Computed values

Task: estimate the ωB97X-D3(BJ) result for gaseous SeEtF (name: ethylfluoroselenium).
Answer: r(Se-C) (center to ligand) 1.927 Å, Se-F internuclear distance 1.766 Å and ∠C–Se–F 96 degrees

Q: What does ωB97X-D3(BJ) give for gaseous SeMe(NHMe)⁺ (doublet, cation of: methyl(methylamido)selenium)?
A: The r(Se-C) (center to ligand) is 1.924 Å, the Se-N internuclear distance is 1.756 Å and the ∠C–Se–N is 99 degrees.

Task: estimate the ωB97X-D3(BJ) result for gaseous SeMe2 (name: dimethylselenium).
Answer: r(Se-C) (center to ligand) 1.938 Å and C–Se–C angle 97 degrees

Q: What does ωB97X-D3(BJ) give for gaseous Se(CF3)2 (name: bis(trifluoromethyl)selenium)?
A: The r(Se-C) (center to ligand) is 1.961 Å and the C–Se–C angle is 96 degrees.

Task: estimate the PBE0-D3(BJ) result for gaseous SeMe(OH).
Answer: R(Se-C), central atom-ligand 1.932 Å, R(Se-O), central atom-ligand 1.804 Å, partial charge on the central Se from IAO population analysis 0.42 e and central-atom Se charge from Bader charge analysis 0.57 e

Q: What does ωB97X-D3(BJ) give for gaseous Se(tBu)Cl (name: (tert-butyl)chloroselenium)?
A: The r(Se-C) (center to ligand) is 1.964 Å, the Se-Cl internuclear distance is 2.160 Å and the ∠C–Se–Cl is 100 degrees.

Task: estimate the PBE0-D3(BJ) result for gaseous SeMe.
Answer: R(Se-C), central atom-ligand 1.932 Å, partial charge on the central Se from IAO population analysis 0.04 e and central-atom Se charge from Bader charge analysis 0.06 e

Task: estimate the PBE0-D3(BJ) result for gaseous SeMeCl.
Answer: R(Se-C), central atom-ligand 1.932 Å, R(Se-Cl), central atom-ligand 2.163 Å, partial charge on the central Se from IAO population analysis 0.28 e and central-atom Se charge from Bader charge analysis 0.41 e

Task: estimate the PBE0-D3(BJ) result for gaseous SePhCl.
Answer: R(Se-C), central atom-ligand 1.902 Å, R(Se-Cl), central atom-ligand 2.178 Å, partial charge on the central Se from IAO population analysis 0.28 e and central-atom Se charge from Bader charge analysis 0.43 e